Computed values

## L21 Co2MnSn
DFT (r2SCAN) results
shear modulus μ: 92 GPa
tensile modulus: 235 GPa

## Ni3PdAs4 (P-3m1)
DFT (r2SCAN) results
shear modulus μ: 49 GPa
tensile modulus: 132 GPa

## MgAl3GeN5 (C222_1, No. 20)
DFT (r2SCAN) results
shear modulus μ: 114 GPa
tensile modulus: 286 GPa

## Cu3Ag (P4/nmm)
DFT (r2SCAN) results
shear modulus μ: 33 GPa
tensile modulus: 91 GPa

## Nb2O3 (C2/c)
DFT (r2SCAN) results
shear modulus μ: 114 GPa
tensile modulus: 294 GPa

## Sr5Ca4MgTe10 (R-3m)
DFT (r2SCAN) results
shear modulus μ: 23 GPa
tensile modulus: 58 GPa

## corundum-type Mg4Nb2O9
DFT (r2SCAN) results
shear modulus μ: 80 GPa
tensile modulus: 206 GPa

## Ca2TiNbO6 (P21/c)
DFT (r2SCAN) results
shear modulus μ: 99 GPa
tensile modulus: 252 GPa

## Au2SnSb (P6_3/mmc, No. 194)
DFT (r2SCAN) results
shear modulus μ: 17 GPa
tensile modulus: 49 GPa

## BaSrCrWO6 (F-43m, No. 216)
DFT (r2SCAN) results
shear modulus μ: 106 GPa
tensile modulus: 266 GPa

## Cu2HgTiTe4 (P-42m, No. 111)
DFT (r2SCAN) results
shear modulus μ: 17 GPa
tensile modulus: 42 GPa

## LiMgAlF6 (P321, No. 150)
DFT (r2SCAN) results
shear modulus μ: 50 GPa
tensile modulus: 126 GPa

## Sc21Zr6N26 (R-3m, No. 166)
DFT (r2SCAN) results
shear modulus μ: 167 GPa
tensile modulus: 399 GPa

## Zr3MnFe8 (R3m, No. 160)
DFT (r2SCAN) results
shear modulus μ: 85 GPa
tensile modulus: 212 GPa

## NbZn2Al (P4/mmm, No. 123)
DFT (r2SCAN) results
shear modulus μ: 93 GPa
tensile modulus: 227 GPa

## AuSiAs (R3m)
DFT (r2SCAN) results
shear modulus μ: 34 GPa
tensile modulus: 89 GPa

## Mg8Ti2CO9 (R-3m)
DFT (r2SCAN) results
shear modulus μ: 136 GPa
tensile modulus: 326 GPa

## NiMn5N5 (C2/m)
DFT (r2SCAN) results
shear modulus μ: 114 GPa
tensile modulus: 280 GPa

## MoTeO6 (R-3, No. 148)
DFT (r2SCAN) results
shear modulus μ: 104 GPa
tensile modulus: 216 GPa

## Na3SrTa4O12 (Im-3)
DFT (r2SCAN) results
shear modulus μ: 109 GPa
tensile modulus: 263 GPa

## Fe5CoB2 (Pmmm, No. 47)
DFT (r2SCAN) results
shear modulus μ: 132 GPa
tensile modulus: 328 GPa

## Ti2GaN MAX phase
DFT (r2SCAN) results
shear modulus μ: 121 GPa
tensile modulus: 294 GPa

## Ca3SiO4Br2 (P-1, No. 2)
r2SCAN+rVV10 results
shear modulus μ: 21 GPa
tensile modulus: 55 GPa

## KCaHF2 (Pnma)
DFT (r2SCAN) results
shear modulus μ: 21 GPa
tensile modulus: 54 GPa